the study of adsorption in HSE06 (starting from r2SCAN's structures) gives the orthorhombic chromium(III) molybdate(100) surface in Pbcn (slab: large) an adsorption energy of OH by HSE06 of 1.34 eV. the study of adsorption in HSE06 (starting from r2SCAN's structures) gives the lithium bismuthate(111) surface in Pnna an adsorption energy of OH by HSE06 of 0.26 eV.